Task: estimate the DFT-PBEsol result for zinc-blende-type GaN alloyed with Zn and Nb at cation fractions of 25% and 12.5%, respectively (zero external stress, random alloy modelled by one Ga30Zn12Nb6N48 SQS) (remark: not checked against measurements).
Answer: energy referenced to the wurtzite polymorph 37.4 meV per formula unit

Task: estimate the HSE06 on r²SCAN geometries result for an O atom (bonded to 1 In and 2 Ga; 2.97 Å from the defect) at an O vacancy (charge +2; the missing O was bonded to 1 In and 2 Ga; nearest metals In at 2.3 Å, Ga at 2.5 Å, Zn at 2.9 Å, Ga at 3.1 Å and Ga at 3.5 Å) in low-density amorphous structure of InGaZnO4 at 5.53 grams per cubic centimetre (remark: such values missed their lab check; a learned potential made the glass).
Answer: NQCC C_Q for ¹⁷O 3.85 MHz

Task: estimate the DFT (r2SCAN) result for oxygen trapped by the carbon vacancy in WC (tungsten carbide) (P-6m2, #187) (O coordinated by 6 W and 8 C) (remark: not checked against measurements).
Answer: interstitial O–vacancy binding energy without zero-point correction (positive = attractive) 6.69 eV and vacancy trapping energy of interstitial oxygen with zero-point correction (positive when trapping is favorable) 6.74 eV

Task: estimate the rev-vdW-DF2 result for the band of the Ge-H stretch of GeH bonded to three Si (one mode per cell) at the reacting site before the step H* + H* → H2(g) (at two bonded surface atoms (Si-H and Ge-H)) on Si(110) covered with adsorbed H (cell covering 1.3 square nanometres).
Answer: harmonic vibrational wavenumber ν̃ 1977 1/cm